Calculated properties

Formula & System & Functional & Remark & Result \\
\hline
wurtzite AlN with B on 4.17% of the cation sites and Gd on 4.17% of the cation sites & stress-free, one quasi-random Al44B2Gd2N48 cell, uniform polarization reversal through the layered hexagonal structure & HSE06 on r2SCAN+rVV10 geometries & 4f levels left out & calculated Eg (at the transition state) 4.0 eV \\
polar orthorhombic (Pca21) HfO2 with Mg on 6.25% of the cation sites and W on 6.25% of the cation sites & stress-free, one quasi-random Hf28Mg2W2O64 cell, lowest unconstrained path found for polarization reversal in 32 formula units & HSE06 on r2SCAN+rVV10 geometries & - & calculated Eg (at the transition state) 4.2 eV \\
H-WTe2 monolayer on a polar monolayer of CuInP2S6 & √3×√3 on 1×1 cells, rotated by 30°, the polar layer strained to fit, the polar layer's dipole towards H-WTe2, which lies on its side with the Cu & rev-vdW-DF2 with spin-orbit coupling & not checked against measurements & calculated Eg 0.5 eV \\
a (101) superlattice of rutile TiO2 and HfO2 & 3 and 1 cation planes in turn, stress-free, space group P21/c & DD-PBE0 on r2SCAN+rVV10 geometries & not checked against measurements; the rutile cell can't hold a distortion that may lower it & calculated Eg 3.3 eV \\
scandium-doped ZrO2, monoclinic P21/c polymorph, 12.5% cation-site substitution, 3.12% of O sites vacant as compensation & Zr28Sc4O62 SQS supercell, one configuration, matched to the polar phase's (111) plane at +2% biaxial strain, own lowest-energy orientation & GGA-PBEsol & not checked against measurements & calculated Eg (counting any defect levels) 3.5 eV \\
Pca2₁ HfO2 with Ba on 6.25% and Nb on 12.5% of the cation sites & fully relaxed Hf26Nb4Ba2O64 supercell, one special quasi-random structure & HSE06 on r2SCAN+rVV10 geometries & not checked against measurements & calculated Eg (counting any defect levels) 3.8 eV \\
rock salt Zn0.67Mg0.33O with Sc on 4.17% of the cation sites and compensating vacancies on 2.08% of the cation sites & stress-free, one quasi-random Zn29Mg16Sc2O48 cell & r2SCAN meta-GGA & the same calculation in HSE06 missed its lab check & calculated Eg (counting any defect levels) 2.4 eV \\
wurtzite GaN with Be on 16.7% of the cation sites and Ti on 16.7% of the cation sites & stress-free, one quasi-random Ga32Be8Ti8N48 cell & HSE06 on r2SCAN+rVV10 geometries & this method missed its lab check & calculated Eg (counting any defect levels) 2.8 eV \\
vacancy-compensated, anion-doped Pca2₁ Hf0.5Zr0.5O2 with N on 3.12% of anion sites and 1.56% of O sites empty & uniform cation-plane-crossing switching path through Pbcm (oxygen crosses), (111) film, ε_biax = +2%, one quasirandom Hf16Zr16O61N2 cell & HSE06 on r2SCAN+rVV10 geometries & - & calculated Eg (at the transition state) 4.1 eV \\
antipolar orthorhombic Hf0.5Zr0.5O2 (Pbca) with 3.12% of the cations replaced by La and 1.56% of the anions by F & fully relaxed Zr16Hf15LaO63F supercell, one special quasi-random structure & HSE06 on r2SCAN+rVV10 geometries & not checked against measurements & calculated Eg (counting any defect levels) 5.5 eV \\
6-layer stack of BN in Ab Bc Ab Bc Ca Bc stacking & anion positions in capital letters, lowest atomic plane first & HSE06 on r2SCAN+rVV10 geometries & not checked against measurements & calculated Eg 5.5 eV \\
vacancy-compensated Ce-doped rocksalt ZnO (Ce on 2.08% and vacancies on 2.08% of all cation sites) & fully relaxed Zn46CeO48 supercell, one special quasi-random structure & r2SCAN meta-GGA & the same calculation in HSE06 missed its lab check & calculated Eg (counting any defect levels) 1.5 eV \\
an SnS-type monolayer of PbSnS2 (Sn and S above, Pb and S below) & relaxed from a polar start & r2SCAN meta-GGA & not checked against measurements & calculated Eg 1.9 eV \\
Li/P co-substituted wurtzite AlN with cation-site fractions of 8.33% Li and 8.33% P & 0 GPa, one Al40Li4P4N48 quasirandom supercell, spatially uniform +P to −P switching through P6_3/mmc & HSE06 on r2SCAN+rVV10 geometries & - & calculated Eg (at the transition state) 2.9 eV \\
antipolar orthorhombic (Pbca) HfO2 with Eu on 6.25% of the cation sites and compensating vacancies on 1.56% of the O sites & stress-free, one quasi-random Hf30Eu2O63 cell & r2SCAN+rVV10 & not checked against measurements; 4f levels left out & calculated Eg (counting any defect levels) 4.5 eV \\
layered hexagonal Al0.67Sc0.33N alloyed with Zn and Ti (8.33% and 8.33% of the cation sublattice, respectively), flat layers imposed & fully relaxed Al24Sc16Ti4Zn4N48 supercell, one special quasi-random structure & HSE06 on r2SCAN+rVV10 geometries & this method missed its lab check & calculated Eg (counting any defect levels) 1.8 eV \\
Mg-substituted polar orthorhombic Hf0.5Zr0.5O2 with Mg on 6.25% of cation sites and 3.12% of the O sites vacant to compensate it & Hf15Zr15Mg2O62 SQS supercell, one configuration, matched to the polar phase's (001) plane at -2% biaxial strain, own lowest-energy orientation & HSE06 on r2SCAN+rVV10 geometries & not checked against measurements & calculated Eg (counting any defect levels) 5.4 eV \\
Y-doped antipolar orthorhombic Pbca HfO2 with 12.5% Y on the cation sites and 3.12% charge-compensating O vacancies on the O sites & Hf28Y4O62 SQS supercell, one configuration, matched to the polar phase's (111) plane at 0% biaxial strain, own lowest-energy orientation & HSE06 on r2SCAN+rVV10 geometries & not checked against measurements & calculated Eg (counting any defect levels) 5.5 eV \\
layered hexagonal GaN alloyed with Li and P (8.33% and 8.33% of the cation sublattice, respectively), flat layers imposed & fully relaxed Ga40Li4P4N48 supercell, one special quasi-random structure & r2SCAN+rVV10 & the same calculation in HSE06 missed its lab check & calculated Eg (counting any defect levels) 1.5 eV \\
GaN in the NaCl (B1) structure containing 8.33% beryllium and 8.33% zirconium on the metal sites & fully relaxed Ga40Be4Zr4N48 supercell, one special quasi-random structure & HSE06 on r2SCAN+rVV10 geometries & this method missed its lab check & calculated Eg (counting any defect levels) 2.5 eV \\
sphalerite-type GaN with Li and Ta occupying 12.5% and 12.5% of the cation sublattice, respectively & fully relaxed Ga36Li6Ta6N48 supercell, one special quasi-random structure & HSE06 on r2SCAN+rVV10 geometries & this method missed its lab check & calculated Eg (counting any defect levels) 2.1 eV \\
NaCl-type MgO supercell (16 f.u.) with 1 B substituting for Mg and 1 N substituting for O & lowest-energy configuration in the search, zero-stress geometry, symmetry Cm & DD-PBE0 on r2SCAN+rVV10 geometries & not checked against measurements & calculated Eg 7.1 eV \\
wurtzite GaN with Li on 8.33% of the cation sites and Zr on 16.7% of the cation sites & stress-free, one quasi-random Ga36Zr8Li4N48 cell & HSE06 hybrid DFT & this method missed its lab check & calculated Eg (counting any defect levels) 2.4 eV \\
perovskite (BaZrO3)_8 containing 1 Zr-site Ta and 1 O-site N & relaxed to zero stress, lowest-energy configuration sampled, SG P4 & DD-PBE0 on r2SCAN+rVV10 geometries & not checked against measurements; its symmetry isn't settled & calculated Eg 4.1 eV \\